First-principles data

Ge(100)-p(2×2) (clean, buckled dimers), Sn atom (in C6H18N3Sn; bonded to 3 N) of reacted Sn(NMe2)4 (split into C6H18N3Sn (on Ge) and C2H6N (on Ge)), coverage = 0.78/nm2 by PBEsol ΔSCF on r2SCAN+rVV10 geometries (remark: its lab check passed, but had no case like this; its calibration, in a metal, may not carry over; other products may be lower) → Sn 3d5/2 core ionization energy (relative to the vacuum level of the surface with no adsorbate, calibrated using one experimental peak) 490.68 eV
pristine wurtzite ZnO(101̄0), Sn atom (in C6H18N3Sn; bonded to 3 N, and to 2 O of the surface) of the adsorbed product of the step Sn(NMe2)4 → Sn(NMe2)3* + NMe2*, coverage = 0.75/nm2 by PBEsol ΔSCF on r2SCAN+rVV10 geometries (remark: its lab check passed, but had no case like this; its calibration, in a metal, may not carry over; the product may have lower forms) → Sn 3d5/2 core ionization energy (relative to the vacuum level of the surface with no adsorbate, calibrated using one experimental peak) 491.84 eV
non-crystalline InGaZnO₄ carrying 6.9 OH per nm² of surface, Sn atom (in C4H12N2Sn; bonded to 2 N, and to 2 O of the surface) of the adsorbed product of the step O-H* + O-Sn(NMe2)3* → (O)2Sn(NMe2)2* + HNMe2 (earlier: Sn(NMe2)4 binds at O-H and loses NMe2 as HNMe2), coverage = 0.86/nm2 by HSE06 ΔSCF on r2SCAN+rVV10 geometries (remark: its lab check passed, but had no case like this; one small patch, and a learned potential made the glass; the surface is metastable, as it has a lower form; its calibration, in a metal, may not carry over; the product may have lower forms) → Sn 3d5/2 core ionization energy (relative to the vacuum level of the surface with no adsorbate, calibrated using one experimental peak) 491.06 eV
clean Cu(100), Sn atom (in C6H18N3Sn; bonded to 3 N, and to 2 Cu of the surface) of reacted Sn(NMe2)4 (split into C6H18N3Sn (on Cu) and C2H6N (on Cu)), coverage = 0.99/nm2 by r2SCAN ΔSCF on r2SCAN+rVV10 geometries (remark: its lab check passed, but had no case like this; its calibration, in a metal, may not carry over; other products may be lower) → Sn 3d5/2 BE (vs. EF, one-point calibration to experiment) 485.44 eV